Simulation summary

1. indium manganese fluoride (InMnF3) (Ama2): PBEsol+DMFT (remark: not the ground state) maximum dynamically screened moment of a d shell in the paramagnetic state 4.901 μB, largest instantaneous d-electron local moment 4.911 μB
2. G-phase MnAl12, bismuth on the manganese site (Bi_Mn), on 1 of 4 sublattice sites: PBEsol density of states N(E) averaged over approximately E_F ± 0.4 eV 0.388 states/eV per atom
3. Pd4Au3Sn (I4/mmm), (100) surface, 6.3 Å film: PBEsol surface energy γ 1.38 J/m²
4. rubidium lead oxide (Rb2PbO3) (Pnma), (110)-oriented surface, film 7.9 angstroms in thickness: PBEsol+D3 (remark: doubtful: it includes the strain energy of another functional's geometry) surface energy γ 0.63 J/m²
5. spinel zinc gallate (Fd-3m), selenium on the zinc site (Se_Zn), on 1 of 4 sublattice sites: DD-RSH-CAM computed max. energy gap near E_F 3.372 eV, computed occupied-unoccupied gap 3.372 eV
6. BeTe (beryllium telluride) (F-43m), cobalt on the beryllium site (Co_Be), on 1 of 16 sublattice sites: EV93 net μ_spin per cell 3.001 μB, maximum spin magnetic moment on a single atom 2.178 μB
7. BaCaPt intermetallic (P4/nmm), (100)-oriented surface, film 4.7 angstroms in thickness: r2SCAN+rVV10 (remark: doubtful) density of states N(E) averaged over approximately E_F ± 0.2 eV 0.723 states/eV per atom
8. ordered Mg0.5Cd0.5S0.75Te0.25 (R3m): r2SCAN hole effective mass m_h* harmonically averaged over directions 0.484 mₑ
9. FePO4 (iron phosphate) (C2221), aluminum on the iron site (Al_Fe), on 1 of 4 sublattice sites: HSE06 (remark: not the ground state) computed max. energy gap near E_F 4.289 eV, computed occupied-unoccupied gap 4.289 eV, net μ_spin per cell 15 μB, maximum spin magnetic moment on a single atom 4.051 μB
10. CaPtGa6 intermetallic (P4/mmm): r2SCAN density of states N(E) averaged over approximately E_F ± 0.4 eV 0.270 states/eV per atom
11. Bi2SSeCl2 (P3m1), yttrium on the bismuth site (Y_Bi) (next to 3 Cl and 3 Se), on 1 of 8 sublattice sites: HSE06+D3 computed max. energy gap near E_F 2.126 eV, computed occupied-unoccupied gap 2.126 eV
12. Nb5Mo4Al intermetallic (P4/mmm), (101)-oriented surface, film 9.5 angstroms in thickness: HSE06 density of states N(E) averaged over approximately E_F ± 0.2 eV 0.709 states/eV per atom
13. MgZn2HgSTe3 (Pm): HSE06 m_e* 0.13 mₑ
14. TiAuAl intermetallic (P63/mmc), (11-20)-oriented surface, film 8.8 angstroms in thickness: r2SCAN+D3(BJ)+SOC work function Φ 4.67 eV
15. SrCaAg2 (Pmma): r2SCAN unit cell dimension a 4.699 Å, unit cell dimension b 4.276 Å, c-axis lattice parameter 11.64 Å
16. Ti2W2CN (I-4m2), (100)-oriented surface, film 8.4 angstroms in thickness: optPBE-vdW (remark: doubtful: it includes the strain energy of another functional's geometry) surface energy γ 2.19 J/m²
17. Pd5Se8 (I-4m2): HSEsol density of states N(E) averaged over approximately E_F ± 0.4 eV 0.236 states/eV per atom
18. FeIr4Al3 intermetallic (P4/mmm), neutral vacant aluminum site (Va_Al) (site 2 of 3), supercell size: 32 atoms, reference: pure elements: PBEsol defect formation enthalpy ΔH_f 2.58 eV
19. WIrRh intermetallic, (010) slab, ≈9-Å-thick layer with the outermost Ir substituted by Ru, indices in the ordered crystal's lattice basis: HSE06 work function Φ 4.97 eV
20. Zr3C (R-3m): PBEsol mean atomic volume 18.2 Å³ per atom
21. Y2OI2 (C2/m): vdW-DF-cx density of states N(E) averaged over approximately E_F ± 0.4 eV 0.530 states/eV per atom
22. PdSe2 (palladium diselenide), (11-20) slab, thickness ≈ 8 Å, Pt substituted for the outermost Pd: HSE06 computed band-gap energy 0.00 eV
23. MgAg2SnTe3Se (Cm): LDA (remark: doubtful: it includes the strain energy of another functional's geometry) ΔE_f -0.23 eV atom⁻¹
24. K2TlPO4 (Imm2): r2SCAN (remark: doubtful) hole effective mass m_h* harmonically averaged over directions 1.351 mₑ
25. barium nickel tin germanide (BaNiSnGe2) (I4mm), cobalt on the nickel site (Co_Ni), on 1 of 5 sublattice sites: PET-OMat-S (machine-learned potential) ΔE_sub 0.41 eV
26. ordered Ge2Sb2S2.5Te2.5 (P1): HSE06 (remark: doubtful: the k-points may have missed a band edge, or a crossing of bands) computed occupied-unoccupied gap 0.161 eV
27. CoNiAl6 intermetallic (R3m), (11-20)-oriented surface, film 5.5 angstroms in thickness: r2SCAN magnetic moment 0.27 μ_B/atom
28. cesium sodium lead fluoride (CsNaPbF6) (P312): SevenNet-0 (machine-learned potential) ΔE_f -2.39 eV atom⁻¹
29. WZnAl2 intermetallic (I-4m2), (100)-oriented surface, film 7.4 angstroms in thickness: HSEsol work function Φ 4.24 eV
30. Mg3Ga2GeO8 (Cm), neutral vacant oxygen site (Va_O) (site 4 of 8), 28 atoms/cell: r2SCAN computed max. energy gap near E_F 2.420 eV, computed occupied-unoccupied gap 2.420 eV
31. Sc9ZrAl2 intermetallic (P4/mmm), tin on the aluminum site (Sn_Al), on 1 of 4 sublattice sites: LDA (remark: doubtful: it includes the strain energy of another functional's geometry) ΔE_sub -0.87 eV
32. CaRu2C2 (I4/mmm), (100) surface, 7.5 Å film: r2SCAN+SOC density of states N(E) averaged over approximately E_F ± 0.2 eV 0.315 states/eV per atom